Computed values

| crystal | system | functional | remark | thermochemical threshold energy at 0 K [eV] |
|---|---|---|---|---|
| gas-phase ion-pair formation e⁻ + HfMeCl2 → HfMeCl⁺ + Cl⁻ + e⁻ | - | PBE0-D3(BJ)//ωB97X-D3(BJ) | not checked against measurements | 8.60 |
| gas-phase DEA reaction Si$_{2}$H$_{5}$Cl + e⁻ → Si$_{2}$H$_{5}$⁻ + Cl | parent molecule: chlorodisilane | CCSD(T)//ωB97X-D3(BJ) | not checked against measurements | 2.67 |
| gas-phase ion-pair formation e⁻ + Ru(dmbd)(CO) → Ru(CO)⁻ + dmbd⁺ + e⁻ | dmbd: 2,3-dimethylbutadiene | r2SCAN-D4//ωB97X-D3(BJ) | not checked against measurements | 9.71 |
| dissociative (e,2e) reaction of gas-phase GaCl$_{2}$(NSi$_{2}$H$_{6}$) leading to neutral GaCl(NSi$_{2}$H$_{6}$) and the Cl⁺ ion | - | ωB97M-V//ωB97X-D3(BJ) | not checked against measurements | 17.25 |
| dissociation of an isolated SiCl$_{2}$(OH)$_{2}$ molecule into SiCl(OH)$_{2}$ and Cl⁻ upon capture of a free electron | - | B2GP-PLYP-D3(BJ)//ωB97X-D3(BJ) | not checked against measurements | 1.34 |
| gas-phase ion-pair formation e⁻ + acnac → CH3C(O)CHC(CH3)N⁺ (rearranged) + CH3⁻ + e⁻ | parent molecule: the neutral radical of the 4-methylamino-3-penten-2-onato ligand | CCSD(T)//ωB97X-D3(BJ) | not checked against measurements | 8.84 |
| gas-phase dissociative electron attachment e⁻ + GeMe3Cl → GeMe2Cl + CH3⁻ | - | ωB97M-V//ωB97X-D3(BJ) | not checked against measurements | 3.35 |
| gas-phase DEA reaction ReO$_{3}$Br + e⁻ → ReO$_{3}$⁻ + Br | - | B2GP-PLYP-D3(BJ)//ωB97X-D3(BJ) | not checked against measurements | 0.45 |
| the gas-phase ion-pair formation e⁻ + MoF3Cl2 → MoF2Cl2⁺ + F⁻ + e⁻ | - | PBE0-D3(BJ)//ωB97X-D3(BJ) | not checked against measurements | 9.43 |
| the gas-phase dissociative ionization e⁻ + Mo(NtBu)2Me2 → Mo(NtBu)Me2⁺ + NtBu + 2 e⁻ | - | r2SCAN-D4//ωB97X-D3(BJ) | not checked against measurements | 11.22 |
| gas-phase ion-pair formation e⁻ + Hf(NHMe)(OMe)3 → Hf(OMe)3⁺ + NHMe⁻ + e⁻ | - | r2SCAN-D4//ωB97X-D3(BJ) | not checked against measurements | 9.65 |
| gas-phase ion-pair formation e⁻ + Si(NH2)(OMe) → Si(NH2)⁺ + OCH3⁻ + e⁻ | - | B2GP-PLYP-D3(BJ)//ωB97X-D3(BJ) | not checked against measurements | 9.89 |
| gas-phase dissociative ionization e⁻ + nPr → CH3CH2CH + H⁺ + 2 e⁻ | parent molecule: propyl radical | r2SCAN-D4//ωB97X-D3(BJ) | not checked against measurements; a ground state's spin is unsure | 18.08 |
| electron-induced breakup of a free Rh(PH$_{3}$) molecule into atomic rhodium, the PH$_{3}$⁺ cation and 2 outgoing electrons | - | CCSD(T)//ωB97X-D3(BJ) | not checked against measurements; a ground state's spin is unsure; an atom's spin-orbit lowering may be too small | 11.65 |
| dissociation of an isolated ZrCl$_{2}$Br molecule into ZrClBr and Cl⁻ upon capture of a free electron | - | r2SCAN-D4//ωB97X-D3(BJ) | not checked against measurements | 1.71 |
| gas-phase dissociative electron attachment e⁻ + GaMe(OH2) → Ga(OH2) + CH3⁻ | - | ωB97M-V//ωB97X-D3(BJ) | not checked against measurements | 2.64 |
| gas-phase ionizing electron–B$_{2}$(OH)$_{4}$ collision yielding H + HOB(OH)B(O)OH⁺ + 2e with the ion in a rearranged structure | parent molecule: tetrahydroxydiboron | PBE0-D3(BJ)//ωB97X-D3(BJ) | not checked against measurements | 9.44 |
| gas-phase ion-pair formation e⁻ + SiEtF → SiEt⁺ + F⁻ + e⁻ | - | ωB97M-V//ωB97X-D3(BJ) | not checked against measurements | 9.61 |
| gas-phase ion-pair formation e⁻ + SiH3(iPr-amd) → SiH2(iPr-amd)⁺ + H⁻ + e⁻ | iPr-amd: N,N'-diisopropylacetamidinato | ωB97M-V//ωB97X-D3(BJ) | not checked against measurements | 7.13 |
| dissociative (e,2e) reaction of gas-phase RhS$_{2}$ leading to neutral RhS and the S⁺ ion | - | CCSD(T)//ωB97X-D3(BJ) | not checked against measurements; some of this molecule's thresholds have a large triples correction; a ground state's spin is unsure; a species has a lower, rearranged form | 13.50 |
| gas-phase dissociative ionization e⁻ + C7F8 → C7F7⁺ (SMILES F[C](F)c1c(F)c(F)c(F)c(F)c1F) + F + 2 e⁻ | parent molecule: octafluorotoluene | PBE0-D3(BJ)//ωB97X-D3(BJ) | - | 12.34 |
| gas-phase dissociative electron attachment e⁻ + SiMe(OH)3 → SiMe(OH)2 + OH⁻ | - | PBE0-D3(BJ)//ωB97X-D3(BJ) | not checked against measurements | 3.99 |
| gas-phase DEA reaction RuH$_{2}$F + e⁻ → RuHF⁻ + H | - | CCSD(T)//ωB97X-D3(BJ) | not checked against measurements; a species has a lower, rearranged form | 0.38 |
| dissociation of an isolated ReOF molecule into ReF and O⁻ upon capture of a free electron | - | PBE0-D3(BJ)//ωB97X-D3(BJ) | not checked against measurements; a ground state's spin is unsure | 5.26 |
| gas-phase dissociative electron attachment e⁻ + Zr(OMe)4(NH3) → Zr(OMe)3(NH3)⁻ + OCH3 | - | PBE0-D3(BJ)//ωB97X-D3(BJ) | not checked against measurements | 4.43 |
| gas-phase dissociative ionization e⁻ + MeCpH → C5H5⁺ (SMILES [C]1=CC=CC1) + CH3 + 2 e⁻ | parent molecule: 1-methylcyclopentadiene | CCSD(T)//ωB97X-D3(BJ) | a ground state's spin is unsure | 12.88 |
| gas-phase dissociative ionization e⁻ + GaCl2(Me-amd) → GaCl(Me-amd)⁺ + Cl + 2 e⁻ | Me-amd: N,N'-dimethylacetamidinato | ωB97M-V//ωB97X-D3(BJ) | not checked against measurements | 10.54 |
| gas-phase dissociative electron attachment e⁻ + Hmmp → mmp⁻ + H | parent molecule: 1-methoxy-2-methyl-2-propanol, mmp: 1-methoxy-2-methyl-2-propoxyl radical | CCSD(T)//ωB97X-D3(BJ) | not checked against measurements | 2.52 |
| neutral loss of CO on electron ionization of gaseous YCl$_{3}$(CO) (products: YCl$_{3}$⁺ + CO + 2 e⁻) | - | PBE0-D3(BJ)//ωB97X-D3(BJ) | not checked against measurements | 11.02 |
| gas-phase dissociative ionization e⁻ + LaCl3(NHMe2) → LaCl3 + HNMe2⁺ + 2 e⁻ | - | PBE0-D3(BJ)//ωB97X-D3(BJ) | not checked against measurements | 9.46 |
| neutral loss of PF$_{3}$ on electron ionization of gaseous Ni(PF$_{3}$)$_{2}$ (products: Ni(PF$_{3}$)⁺ + PF$_{3}$ + 2 e⁻) | - | B2GP-PLYP-D3(BJ)//ωB97X-D3(BJ) | not checked against measurements | 10.18 |
| gas-phase ion-pair formation e⁻ + SiHEt → SiH⁻ + C2H5⁺ + e⁻ | - | B2GP-PLYP-D3(BJ)//ωB97X-D3(BJ) | not checked against measurements | 9.77 |